DFT results

Hg2AuBi [F-43m] by r2SCAN+rVV10 → DOS near EF (about ±0.2 eV) 0.519 states/eV per atom, average band velocity magnitude at EF 8.153 10⁵ m/s
Hf6CN3 [Pm] by RPBE → DOS near EF (about ±0.2 eV) 0.459 states/eV per atom
ZrV4N5 [Immm], -1.2% uniaxial deformation along [100] by DFT-r2SCAN → DOS near EF (about ±0.2 eV) 0.680 states/eV per atom, uniaxial stress (tension positive) -5.122 GPa
TiTa [I41/amd] by DFT-PBEsol → DOS near EF (about ±0.2 eV) 1.712 states/eV per atom
AgNi [P4/mmm], -2.4% uniaxial deformation along [001] by DFT-PBEsol → DOS near EF (about ±0.2 eV) 1.421 states/eV per atom, average band velocity magnitude at EF 2.576 10⁵ m/s, spin polarisation near the Fermi level -58.81 %, highest spin magnetic moment among all atomic sites 0.299 Bohr magnetons, total energy per atom referenced to zero strain 1.651 meV/atom, uniaxial stress (tension positive) -1.399 GPa
IrPt2Te6 [C2/m] by DFT (LDA) → DOS near EF (about ±0.2 eV) 0.235 states/eV per atom
SiGe [P63/mmc] by GFN1-xTB (tight binding) → DOS near EF (about ±0.2 eV) 0.469 states/eV per atom, average band velocity magnitude at EF 6.433 10⁵ m/s, total energy with respect to the R3m structure 380.2 meV/atom
ScTaMo2 [P2/m], +2% biaxial strain in the (001) plane by DFT-PBEsol → DOS near EF (about ±0.2 eV) 1.038 states/eV per atom, average band velocity magnitude at EF 3.892 10⁵ m/s
TiNb2MoN4 [P3m1] by revPBE → DOS near EF (about ±0.2 eV) 0.396 states/eV per atom
YPb3 [Pm-3m] by vdW-DF-cx → DOS near EF (about ±0.2 eV) 0.595 states/eV per atom, Hill-averaged shear modulus GH 12.01 GPa, Hill-averaged Young's modulus 33.60 GPa, single-crystal elastic constant C11 60.84 GPa, single-crystal elastic constant C12 52.30 GPa, single-crystal elastic constant C44 23.25 GPa
LiTi3Se6 [P-3m1], on the lattice of LiTi3S6 by PBE+D3(BJ) → DOS near EF (about ±0.2 eV) 0.390 states/eV per atom
RuCoNiSi6 [Imm2] by DFT (LDA) → DOS near EF (about ±0.2 eV) 0.339 states/eV per atom